Ba2Pt4ZnGa3 in P-4m2
functional: r2SCAN meta-GGA
Ba 5p orbital occupancy per atom: 5.9
E_F-referenced center of mass of the occupied Ba 5p partial DOS: -13.32 eV
Pt 5d orbital occupancy per atom: 9.2
E_F-referenced center of mass of the occupied Pt 5d partial DOS: -3.27 eV
Zn 3d orbital occupancy per atom: 10
E_F-referenced center of mass of the occupied Zn 3d partial DOS: -7.31 eV

orthorhombic Ti5Ta2Nb in Fmm2
functional: r2SCAN meta-GGA
interband ε_2 at 3 eV: 19
interband ε_2 at 5 eV: 9.8

tetragonal LaNi2SbP in P4/nmm
functional: r2SCAN meta-GGA
interband ε_2 at 0.5 eV: 41
interband ε_2 at 0.75 eV: 51
interband ε_2 at 1 eV: 31
interband ε_2 at 1.25 eV: 18
interband ε_2 at 1.5 eV: 18
interband ε_2 at 2 eV: 16

tetragonal Ti2RhPd in P4/mmm
functional: r2SCAN meta-GGA
incompressibility: 181 GPa

triclinic InV3O8 in P1
functional: HSE06 hybrid DFT
calculated minimum vertical gap between the valence and conduction bands: 2.41 eV

orthorhombic Ni3Sn2
functional: r2SCAN meta-GGA
resistivity–mean free path product along the worst axis: 19.8 ×10⁻¹⁶ Ω m²

monoclinic AgCuFeO4 in C2/m
functional: r2SCAN+U
O 2p orbital occupancy per atom: 5.0
occupied O 2p band center relative to the valence band maximum: -3.83 eV

Ni5SnS in P4/mmm
functional: r2SCAN meta-GGA
bare intraband plasma frequency ħω_p: 4.01 eV
lowest principal unscreened plasma frequency: 3.81 eV
lowest volume plasmon energy E_p: 19.36 eV
Q_LSP (−ε′/ε″) at 633 nm: 0.29
total solar absorptance of an opaque surface: 41 %
luminous transmittance of a 10 nm thick film: 28 %

Li5Cu4P6 in Immm
functional: r2SCAN meta-GGA
mean imaginary part of the interband dielectric function from 800 to 2500 nm: 7.7

monoclinic CsNpBS4 in P2_1/m
functional: r2SCAN meta-GGA
N_v at 300 K: 2.3e+20 cm⁻³
energy separation to the next valence band of the same spin: 0.00 eV
energy separation between the spin-up and spin-down valence-band maxima: 0.14 eV

MnCr2TiO6 in R3
functional: r2SCAN+U
net magnetization: 0.11 T

monoclinic BiSb7 in Pm
functional: r2SCAN+rVV10
C46: 6.0 GPa

C4H7NO6 in P21/c
functional: r2SCAN+rVV10
hole effective mass along b: 1.9 m_0
effective mass of holes in the a direction: 44 m_0

orthorhombic MgIrGa4 in Pmma
functional: r2SCAN meta-GGA
Ir 5d orbital occupancy per atom: 8.1
E_F-referenced center of mass of the occupied Ir 5d partial DOS: -3.53 eV
Ga 4s orbital occupancy per atom: 1.1
E_F-referenced center of mass of the occupied Ga 4s partial DOS: -6.74 eV
Ga 4p orbital occupancy per atom: 2.3
E_F-referenced center of mass of the occupied Ga 4p partial DOS: -3.98 eV

tetragonal NH4CuCl3 in P-4m2
functional: r2SCAN+U
nearest-neighbour bond length d(N–H): 1.03 Å
nearest-neighbour bond length d(Cu–Cl): 2.34 Å
nearest-neighbour bond length d(H–Cl): 2.36 Å

monoclinic FrAlPo2 in C2/c
functional: r2SCAN+rVV10
francium electric field gradient (V_zz): 8.44 ×10²¹ V/m²
η_Q(Fr): 0.78
aluminum electric field gradient (V_zz): 0.36 ×10²¹ V/m²
η_Q(Al): 0.59
modulus of the aluminum nuclear quadrupole coupling e²Qq/h: 1.28 MHz
position of the highest-frequency peak in the aluminum NQR spectrum: 0.361 MHz

PbFe3(CO3)4 in C2
functional: r2SCAN+U shifted to the HSE06 gap
long-wavelength refractive index: 1.84
high-frequency dielectric constant: 3.39
RI at 589 nm: 1.88
Δn(λ → ∞): 0.209
birefringence at a wavelength of 589 nm: 0.225
V-number: 34

FePO4 in P63mc
functional: r2SCAN+U
energy separation to the next valence band of the same spin: 0.00 eV

C14H18Br2N2Pd in P-1
functional: HSE06 hybrid DFT
calculated bandgap energy: 3.69 eV

TiAl2Ge in I4/mmm
functional: r2SCAN meta-GGA
CIE 1976 lightness: 80
CIELAB a*: 2
CIELAB b* (+ yellow, − blue): -2
C*: 3

BaCaSiS4 in P21/m
functional: r2SCAN+rVV10
electron effective mass at 9° from the c axis: 0.49 m_0
electron effective mass at 9° from the normal to the bc plane: 1.1 m_0
electron effective mass along [010]: 1.1 m_0

DyLuCu2O2Se2 in P4mm
functional: r2SCAN shifted to the HSE06 gap
refractive index for 589 nm light polarised normal to the c axis: 2.85
refractive index along the c axis at 589 nm: 2.70

monoclinic CuZnGaSe3 in Cm
functional: HSE06 hybrid DFT
calculated minimum vertical gap between the valence and conduction bands: 1.20 eV
calculated fundamental gap including spin–orbit effects: 1.19 eV

tetragonal Sr2NiAl4Ge2 in I4/mmm
functional: r2SCAN meta-GGA
mean Bader atomic volume of strontium: 20.4 Å3
mean Bader atomic volume of nickel: 30.8 Å3
mean Bader atomic volume of aluminum: 10.0 Å3
mean Bader atomic volume of germanium: 36.8 Å3